Calculated properties

Tl₂SnF₂Cl₄ in C2/m, No. 12, +2% biaxial strain in the (001) plane, other dimensions held; HSE06; theoretical E_gap: 4.15 eV